Calculated properties

compound & symmetry & case & experimental value & functional & remark & calculated bandgap energy [eV] \\
\hline
PdPtSe4 & P21/c & - & - & PBEsol & - & 0.00 \\
dizirconium silicide & P-62m & (10-10) slab, d_slab = 6.3 Å & bulk Zr2Si (tetragonal, I4/mcm): band gap = 0 eV (metallic, no gap) & HSEsol & - & 0.00 \\
LiN3 & R-3m & (11-20) surface, 9.7 Å film & - & GW (G0W0 from r2SCAN) & doubtful & 7.71 \\
Sc3Zr & Pmmn & - & - & HSE06 & - & 0.00 \\